Calculated properties

1. hafnon (hafnium orthosilicate), F_O-La_Hf, ground-state configuration in each charge state: DD-r²SCAN (remark: the supercell may bias an open shell's anisotropy; not checked against measurements) lowest principal value of the defect elastic dipole, q = +1, Fermi energy at the valence-band maximum (expansion positive) 24.1 eV, middle eigenvalue of the elastic dipole tensor, charge state +1, EF at the valence band maximum (positive for lattice expansion) 28.6 eV, elastic dipole tensor, max. principal value (q = +1, EF at VBM, > 0 for expansion) 35.4 eV
2. short-circuited Cr(001)/BaTiO3(001)/Cr(001) capacitor with a tetragonal P4mm film, 16 cation planes thick, ending in TiO2 below and BaO above, bcc Cr strained to fit the film, abrupt single-domain model, polarized away from the top interface: PBEsol with a finer k-mesh on r²SCAN+rVV10 geometries (remark: the same calculation in HSE06 missed its lab check; carriers spilled into the film in r2SCAN+rVV10, so barriers and fields reflect a pinned band edge, not the interface; electrons in the film probably pin an interface's barrier) electron barrier height for polarization directed away from the interface -0.46 eV, electron SBH at the interface on the head side of the polarization vector 0.07 eV, Φp (P pointing away from the interface) 2.29 eV, hole barrier Φh at the interface with positive bound polarization charge 1.76 eV
3. aqueous conversion of [Ni(C6H4O2)2(H2O)2]²⁻ (octahedral, triplet, ligand bound by 4 phenolic O) to [Ni(C6H4O2)2]²⁻ (square planar, singlet, ligand bound by 4 phenolic O), balanced by liquid water; ligand, in any protonation state: catecholate: ωB97M-V/SMD//B3LYP-D4 with 12 explicit outer waters and a learned potential's vibrations (remark: not checked against measurements; unsure by about 10 kJ/mol) standard free energy change ΔG° at 25 °C 60.0 kJ mol⁻¹
4. amorphous InGaZnO4 generated with a cooling rate of 270 K/ps, Ga atom (bonded to 4 O; 3.62 Å from the defect) at an O vacancy with one H 4.0 Å away (charge -1; as H on metal; the missing O was bonded to 2 In and 1 Ga; the metals nearest to the vacant site are Zn at 1.7 Å, In at 2.0 Å, In at 2.5 Å, Zn at 3.0 Å and Ga at 3.5 Å): LAK on r²SCAN geometries (remark: such values missed their lab check; a learned potential made the glass; it may ionize in a larger cell; metals trap two of the electrons, and in HSE06 such forms are almost never as stable as charge +1; the sign means little, as η is near 1) C_Q(⁷¹Ga) -17.4 MHz
5. WN (Pm-3m), interstitial O, O takes a site of N and pushes that atom out, under 1 bar of O2, if no compound forms: r²SCAN+rVV10 on rescaled r²SCAN geometries (remark: not checked against measurements; the lowest interstitial has a host atom off its site, which may take a high barrier to reach; in the undisturbed crystal it would dissolve less, bind to vacancies much more strongly and perhaps move faster; beyond the dilute limit, so only a formal value) log10 of the oxygen solubility (atoms per host atom) at 100 °C 26.0, log10 of the oxygen solubility (atoms per host atom) at 400 °C 12.4, log10 of the oxygen solubility (atoms per host atom) at 800 °C 6.2
6. Si on S's site in free-standing monolayer 1T-PtS2: HSE06 (remark: the same atoms are lower as another defect; a hybrid suits the metal reservoir poorly; a lower bound, as the guest's own compounds aren't counted; not checked against measurements) E_form of the neutral defect, Pt-rich, Si reference: diamond-structure bulk 0.67 eV, E_form of the neutral defect, S-rich, Si reference: diamond-structure bulk 1.39 eV
7. reaction MoH2Cp2* + H* → MoHCp2* + H2* on Si-terminated tetragonal MoSi2(112) precovered with 7.3 H per nm², in-plane cell area 1.65 nm²: rev-vdW-DF2 (remark: this method missed its lab check on clean surfaces' barriers; the surface itself rearranges) Ea relative to separately adsorbed reactants 1.04 eV
8. Si(100)-(2×1), with one F on each dimer atom, etch step (*Si)2(*SiF)SiF + F2(g) → (*Si)(*SiF)SiF2 + *SiF (F2 breaking the Si-Si back bond; doped with P; P in place of a subsurface Si, two bonds from the site), 1.18 nm² cell: r²SCAN+rVV10 (remark: a state is metallic, and so sensitive to the k-mesh; for very heavy doping, and the dopant's effect is uncertain by about 0.1 eV) change in perpendicular dipole moment per cell from the starting surface to the end of the step (positive towards the vacuum, any evolved gas removed) -0.06 e Å
9. bare bixbyite In2O3(111), ligand transfer O* + SOF2 → O-SOF* + F*, which hands F to a top In atom (originally bonded to 5 O), 1.78 nm² cell: ωB97M-V//r²SCAN+rVV10 (remark: not checked against measurements; a ligand has nearly transferred in the adsorbed state) adsorption energy before reaction (negative if bound) -1.14 eV
10. baddeleyite (zirconium oxide), Si_Zr-Si_Zr, charge +1, spin 1/2, about C1 symmetry, nucleus: O with 1 Si at 1.65 Å and 2 Zr at 2.18 to 2.72 Å, 2.13 Å from the atom with the most spin: HSE06 p-orbital spin population in the atom's PAW sphere 0.297 electrons
11. wurtzite aluminum nitride, Ge_Al-S_N, charge 0, atom: S with 3 Al at 2.22 to 2.25 Å and 1 Ge at 2.49 Å, part of the defect: PBEsol ΔSCF on r²SCAN geometries (remark: such values missed their lab check, which had only other elements) S 2p BE shift referenced to the sulfur-on-nitrogen defect with charge +1 -0.73 eV
12. fluorinated anatase TiO2(101), with 10.3 F per nm², reaction Ti(NH3)2* + 4 F* → Ti vacancy + TiF4(NH3)2(g) at a top Ti atom (originally bonded to 4 O and 2 F), 1.16 nm² cell: ωB97M-V//r²SCAN+rVV10 (remark: not checked against measurements; a state may be metastable) desorption energy (E_des) of the etch product 3.48 eV
13. indium gallium oxide (amorphous, 3 In per 1 Ga), O atom (bonded to 3 In; 3.82 Å from the defect) at interstitial H (charge -1; as H on metal; nearest metals In at 1.8 Å, In at 1.9 Å, In at 3.0 Å, In at 3.1 Å and In at 3.1 Å): r2SCAN (remark: such values missed their lab check; a learned potential made the glass; usually not the lowest form at this charge) ¹⁷O quadrupolar coupling constant C_Q 4.38 MHz, quadrupole asymmetry parameter η 0.18
14. elementary step CCCHCHO* + * → CCCHCO* + H* on Rh(100): RPBE//rev-vdW-DF2 Ea from the adsorbed reactant 0.67 eV
15. cubic gallium(III) phosphide, B_i center: r²SCAN with HSE06 band edges (remark: a lower state may be missing; a charge may not be stable) ZPL position for hole capture by a center of charge 0 1.47 eV, Franck–Condon shift for hole capture at charge 0 0.84 eV, spectral width of the emission at T = 300 K (h⁺ capture, initial q = 0) 0.51 eV
16. the second transition state in the aqueous cleavage of the Si-N bond of Si(OSiH3)3-NHSiH3 (a cluster model of silicon oxynitride) by HF with HCl, 3 further explicit waters, etchant at 1 mol/L, its parts already together, associative path; at this point: Si-N breaks: ωB97M-V/SMD//B3LYP-D4 Si-N Wiberg bond order (bond to the leaving group) 0.17, partial charge on the central Si from IAO population analysis 1.95 e, q_IAO(leaving N) -0.98 e
17. HCHO adsorbed on Mo(110) precovered with 2.9 (CH3)3CN per nm², 1.75 nm² cell: rev-vdW-DF2 closest C(ads)–Mo(surf) contact 2.26 Å, closest H(ads)–Mo(surf) contact 2.05 Å, closest O(ads)–Mo(surf) contact 2.12 Å, maximum C–H bond distance in the adsorbate 1.16 Å, r(C–O) within the adsorbate 1.44 Å
18. initially bare monoclinic WO3(001), after replacing 3.7 O per nm² by 2 F each, reaction O(surface) + F2(g) → 2 F(surface) + 1/2 O2(g), 1.08 nm² cell: r²SCAN+rVV10 (remark: not checked against measurements; a rebuilt layer, which a real surface needn't reach) integral reaction energy at this coverage, averaged from zero coverage -4.16 eV
19. gas-phase dissociative ionization e⁻ + YCl2(OtBu) → YCl2⁺ + OtBu + 2 e⁻: r²SCAN-D4//ωB97X-D3(BJ) (remark: not checked against measurements) 0 K thermochemical limit for the reaction 11.51 eV
20. P-4m2 InAlP2 with 6.8×10²⁰ Si atoms/cm³ occupying 6.25% of the Al positions, long-range-ordered alloy, regularly spaced neutral dopants, constrained to the pristine r2SCAN cell, no SO coupling: TASK on r²SCAN geometries (remark: not checked against measurements; the sampled k-points may miss some valleys) EF − E_CBM of the pure host at equal electron concentration with a homogeneous compensating background charge 0.170 eV
21. Ge(100)-(2×1), with one OH and one H on each dimer, and every OH on the same side of the row, band of the Hf-N stretch of N bonded to two C and Hf (mixed with the rock of CH3 bonded to C; the highest in wavenumber of 3 such; one mode per cell) at the reacting site after the step O-H* + Hf(NEtMe)4 → O-Hf(NEtMe)3* + HNEtMe, 1.3 nm² cell: r²SCAN+rVV10 (remark: the product may have lower forms) mean internuclear distance r of the bonds taking part in the stretch 2.013 Å, bond-parallel Cartesian force constant k∥ between the two bonded atoms 19.8 eV/Å², portion of the band attributable to the stated motion 35 %
22. zinc-blende InP (F-43m), Zr migration by the interstitial mechanism, path: the lowest for long-range travel, charge +4: r2SCAN (remark: this method missed its lab check) minimum eigenvalue of ΔPij = Pij(saddle) − ⟨Pij(ground state)⟩, averaged over orientations, P being the elastic dipole tensor (positive for expansion) -4.7 eV, middle principal value of the elastic dipole difference between the transition state and the orientational average of the ground state, positive for expansion 3.7 eV, highest principal value of the activation elastic dipole tensor (saddle point minus orientation-averaged ground state, positive for expansion) 3.7 eV
23. rutile germanium oxide, Cu_Ge center, μ_tot(q = -1) = 2 μB, μ_tot(q = -2) = 1 μB: HISS + one-dimensional multiphonon theory with HSE06 coupling (remark: from an extrapolated curve; such values missed their lab check badly, and real capture can be far faster) electron capture cross section by direct multiphonon emission at 300 K for the defect in charge state -1 1.1e-20 cm²
24. O vacancy near the Al2O3/Ga-terminated GaAs(001) interface, 0.1 Å into the amorphous Al2O3 from interface 2, the lower cation-terminated (001) face of GaAs against Al2O3, at a site bonded to 1 Al + 2 Ga: HISS (remark: one site in one model; a metastable level in HSE06; a lower structure may be missing; the same calculation in HSE06 missed its lab check) +2/+1 trap level above the GaAs valence band edge 0.71 eV
25. HZO (Pc), Au_Hf center, μ_tot(q = -2) = 1 μB, μ_tot(q = -3) = 0 μB: HSE06 (remark: it has rearranged away from the named sites; such values missed their lab check) lattice relaxation energy in charge state -2, starting from the relaxed structure of charge state -3 1.70 eV, lattice relaxation energy in charge state -3, starting from the relaxed structure of charge state -2 1.43 eV
26. transition state of the gas-phase protolysis TaCp(CO)4 + N2H4 → Ta(NH2NH)(CO)4 + CpH, singlet pathway: ωB97X-D3(BJ) bond-forming H···C distance 1.30 Å, H–C Mayer bond order (forming bond) 0.59
27. pristine (110) face of RuAl, ordered monolayer of the carboxylic acid C3H6O2 (R-COOH → RCOO* + ½ H2, R = ethyl), packing density 3.19 molecules/nm², 2 per supercell: optB88-vdW on rev-vdW-DF2 geometries (remark: this kind of calculation missed its lab check; r2SCAN+rVV10's magnetism here may be an artefact; such changes were mostly too negative; noisy by about 0.05 eV) change in work function after coating (Δφ) -1.01 eV
28. amorphous In-Ga-Zn oxide (In:Ga:Zn = 10:1:1), Ga atom (with a share of the trapped electrons; neighbours O at 1.89, 1.89 and 1.94 Å; nearest metal In at 2.81 Å; 1.58 Å from the defect) at an O vacancy with one H 2.5 Å away (charge -1; as H on metal; the missing O was bonded to 3 In and 1 Ga; the metals nearest to the vacant site are Ga at 1.6 Å, In at 2.1 Å, In at 2.2 Å, In at 2.4 Å and In at 3.6 Å): HSE06 ΔSCF on r²SCAN geometries (remark: not checked against measurements; a learned potential made the glass; the structure isn't a minimum in HSE06; metals trap two of the electrons, and in HSE06 such forms are almost never as stable as charge +1; without the cell's charged background, about 0.2 eV higher per unit of positive charge) Ga 2p BE shift vs. mean Ga BE of the defect-free film -0.45 eV
29. HNMe2 adsorbed on chlorinated α-Al2O3(0001), with 5.1 terminal Cl and 5.1 bridging OH per nm², coverage 0.73 per nm², reacted: C2H8N (with H from the surface, unbound): ωB97M-V//r²SCAN+rVV10 (remark: not checked against measurements; other products may be lower) adsorption energy of the reacted state relative to the gas-phase molecule (negative if exothermic) -2.12 eV
30. diamond (Fd-3m structure) in which antimony substitutes for 1.56% of the carbon atoms (2.8×10²¹ impurities per cubic centimeter), neutral dopants in a periodic supercell, undoped r2SCAN lattice parameters, without SOC: HSE06 on r²SCAN geometries (remark: this method missed its lab check) calculated ΔEg (undoped host, same electron density, jellium background) -0.071 eV, m*_opt (undoped host + jellium, same electron concentration) 0.419 m₀, bare plasma energy of the jellium-doped host at the same electron density 3.02 eV
31. bare GaN(10-10), surface N atom (bonded to 3 Ga, and to B of the adsorbate; level with the adsorbate-free surface's top heavy atom) beside intact adsorbed BF3, coverage 1.01 per nm²: r²SCAN ΔSCF on r²SCAN+rVV10 geometries (remark: its lab check passed, but had no case like this; partly dissociated, with a bond stretched by over 18%) EB(N 1s) (adsorbate-free surface E_vac = 0, calibrated to one experimental line) 402.34 eV, N 1s relative binding energy (substrate line set to zero) 0.55 eV, N 1s XPS shift due to initial-state effects, measured from the substrate's own peak 0.12 eV, final-state contribution to the N 1s core-level shift relative to the substrate peak 0.43 eV
32. AlH(CH3)2* + NiCl2* -> AlH(CH3)2Cl* + NiCl* on Al-terminated Ni2Al3 (10-11): harmonic transition-state theory on RPBE//rev-vdW-DF2 log10(kf/s⁻¹) at 200 °C, per site at unit coverages 6.0, log10(kf/s⁻¹) at 300 °C, per site at unit coverages 7.1, log10(kf/s⁻¹) at 400 °C, per site at unit coverages 7.8, log10 of the reverse rate constant in s⁻¹ at 300 °C, per site at unit coverages 7.1